{"compound": "gaseous Nb(SiMe3)F4", "system": "name: tetrafluoro(trimethylsilyl)niobium", "method": "ωB97M-V//ωB97X-D3(BJ)", "remark": "not checked against measurements", "vertical ionization potential [eV]": 9.29, "adiabatic ionization energy (rearranged cation) [eV]": 6.96, "vertical electron affinity [eV]": 0.97, "adiabatic EA [eV]": 1.83, "E(neutral) − E(anion) at the anion's equilibrium geometry [eV]": 2.47}
{"compound": "CH3OH* → CH2OH* + H* on Cp-precovered Rh(211) (1.7 Cp/nm²)", "system": "supercell area of 1.78 nm²", "method": "harmonic transition-state theory on rev-vdW-DF2", "remark": "this method missed its lab check on clean surfaces' barriers; the search may have missed a lower arrangement of the layer", "base-10 logarithm of the forward reaction rate constant in s⁻¹ at 200 °C": 8.3, "base-10 logarithm of the forward reaction rate constant in s⁻¹ at 300 °C": 8.9, "base-10 logarithm of the forward reaction rate constant in s⁻¹ at 400 °C": 9.4, "log10(k_rev/s⁻¹) at 300 °C, per site at unit coverages": 4.9}
{"compound": "MgSiO3 glass", "system": "reaction Mg-O + H2 → Mg-H + H-O of one molecule with one Mg-O bond, one representative 2.03 Å bond, the attacked magnesium having 5 O neighbours and the leaving O having 1 Si and 2 Mg neighbours at 121° and 124° from the bond, pre-reaction complex", "method": "r2SCAN+rVV10", "remark": "a learned potential made the glass", "separation between the Mg under attack and the departing O [Å]": 2.04, "distance of the molecule's attacking hydrogen atom from the attacked magnesium atom [Å]": 2.55, "internuclear distance r between the attacking and transferred H atoms of the molecule [Å]": 0.75, "leaving O–transferred H separation [Å]": 2.36}
{"compound": "Hf on Mo's site beside O on S's site in free-standing monolayer 2H-MoS2", "method": "hybrid DFT (HSE06)", "remark": "a lower bound, as the guest's own compounds aren't counted; not checked against measurements", "E_f(q = 0) (Mo-rich, Hf from hcp Hf, O from O2 gas) [eV]": -3.12, "E_f(q = 0) (S-rich, Hf from hcp Hf, O from O2 gas) [eV]": -4.58}
{"compound": "InF3 + H2O2 → In(OOH)F2 + HF (gas-phase protonolysis)", "method": "collision-limit rate theory on PW6B95-D3(BJ)//ωB97X-D3(BJ)", "remark": "the same calculation in ωB97M-V missed its lab check on rates; no saddle was found, and the real rate may be far lower", "log10 of the upper-bound bimolecular rate constant in cm³/(molecule·s) at 100 °C (high-pressure limit)": -12.7, "log10 of the upper-bound bimolecular rate constant in cm³/(molecule·s) at 200 °C (high-pressure limit)": -12.0, "log10 of the upper-bound bimolecular rate constant in cm³/(molecule·s) at 300 °C (high-pressure limit)": -11.5, "log10 of the upper-bound bimolecular rate constant in cm³/(molecule·s) at 400 °C (high-pressure limit)": -11.2}
{"compound": "Si(110):H (one H per top Si atom) plus 4.8 nm⁻² of extra H", "system": "recoil ejection of H from the surface, individual trajectory of hydrogen recoiling perpendicularly outward from the very top of the slab, initial kinetic energy 4.049 eV, 1 H–Si bond to the surface, 0 K, 1.25 nm² cell", "method": "r2SCAN molecular dynamics", "mag. moment on the H (atomic spheres, 2.03 fs) [Bohr magnetons]": 0.00, "mag. moment on the H (atomic spheres, 4.65 fs) [Bohr magnetons]": 0.00, "mag. moment on the H (atomic spheres, 8.5 fs) [Bohr magnetons]": 0.32, "mag. moment on the H (atomic spheres, 13.92 fs) [Bohr magnetons]": 0.35}
{"compound": "amorphous In-Ga-Zn oxide (In:Ga:Zn = 2:1:2)", "system": "O atom (bonded to 2 In and 1 Ga; 2.75 Å from the defect) at an O vacancy with one H 3.5 Å away (charge -1; as H on metal; the missing O was bonded to 2 In and 1 Zn; the metals nearest to the vacant site are In at 1.6 Å, Zn at 1.7 Å, Zn at 1.8 Å, In at 3.6 Å and Zn at 4.0 Å)", "method": "DFT (r2SCAN)", "remark": "not checked against measurements; a learned potential made the glass; metals trap two of the electrons, and in HSE06 such forms are almost never as stable as charge +1; without the cell's charged background, about 0.2 eV higher per unit of positive charge; with the core hole its sign may differ", "initial-state O 1s core-level shift (CLS) from the mean O binding energy in the defect-free film [eV]": 0.23, "initial-state O 1s core-level shift (CLS) from the same atom's binding energy in the pristine structure [eV]": -0.18}
{"compound": "Pt_Si associated with H near the interface between SiO2 and Si(001), model 3", "system": "z = 3.4 Å into Si, with z = 0 at interface 1", "method": "hybrid DFT (HSE06)", "remark": "one site in one model; one charge is only metastable; not checked against measurements", "-1/-2 CTL with respect to the VBM of Si [eV]": 1.37}
{"compound": "amorphous In-Ga-Zn oxide (In:Ga:Zn = 3:1:1)", "system": "H atom (neighbours In at 1.71 Å (which has 3 O); nearest O at 2.35 and 2.47 Å) at an O vacancy holding one H (charge -1; as H on metal; the missing O was bonded to 3 In and 1 Ga; nearest metals Ga at 1.6 Å, In at 1.8 Å, In at 2.3 Å, In at 2.7 Å and In at 3.4 Å)", "method": "LAK on r2SCAN geometries", "remark": "such values missed their lab check, which had only other elements; a learned potential made the glass; metals trap two of the electrons, and in HSE06 such forms are almost never as stable as charge +1", "²H C_Q [MHz]": 0.070, "electric-field-gradient (EFG) asymmetry η": 0.09}
{"compound": "YF3(010)", "system": "reaction Y* + 3 F* + 3 HI(g) → Y vacancy + YI3(g) + 3 HF(g) at a top Y atom (originally bonded to 8 F), 1.66 nm² supercell", "method": "HSE06-D3(BJ)//r2SCAN+rVV10", "remark": "r2SCAN+rVV10 missed its lab check on which materials etch", "overall ΔE per removed atom [eV]": 5.94}
{"compound": "pristine Al(111) after an uptake of 10.9 H atoms nm⁻²", "system": "recoil ejection of AlH from the surface, kick along the outward normal to the group AlH as a whole, which has 3 Al-Al and 3 Al-H bonds to the surface and whose Al lies 1.58 Å below the highest atom, 0.83 nm² cell at 0 K, one trajectory after a recoil of 4.123 eV, the departing fragment being the kicked atoms with any ligands that hung on them, less any that have broken away", "method": "r2SCAN molecular dynamics", "remark": "the fragment may still share charge with the slab where its flight was stopped", "E_kin,n of the outgoing fragment at 9.92 fs [eV]": 3.44, "E_kin,n of the outgoing fragment at 21.53 fs [eV]": 2.32, "E_kin,n of the outgoing fragment at 36.63 fs [eV]": 1.28, "E_kin,n of the outgoing fragment at 52.77 fs [eV]": 1.31, "E_kin,n of the outgoing fragment at 69.83 fs [eV]": 0.80, "E_kin,n of the outgoing fragment at 94.53 fs [eV]": 0.50}
{"compound": "HF-mediated W–O bond scission in the WO3 model cluster WO2(OH)-OWO2OH in water", "system": "no added explicit water, 1 mol L⁻¹ etchant, pathway initiated by coordination of the incoming group at the metal", "method": "ωB97M-V/SMD//B3LYP-D4", "remark": "this method missed its lab check; includes the metal's uptake of water; the metal may hold too few waters; forms with a further bridge, which can be much lower, were left out", "electronic complexation energy (reactant complex minus separated reactants) [kJ mol⁻¹]": -30.0, "electronic energy change from the isolated reactants to the first TS (tungsten–fluorine bond formation and hydrogen transfer) [kJ mol⁻¹]": -10.6, "electronic energy change from separated reactants to the intermediate in which the metal has gained a ligand other than water and the bond is still intact [kJ mol⁻¹]": -80.9, "electronic energy change from the isolated reactants to transition state 2 (W-O bond dissociation) [kJ mol⁻¹]": -35.9, "electronic energy of the post-reaction complex with respect to the separated reactants [kJ mol⁻¹]": -35.4}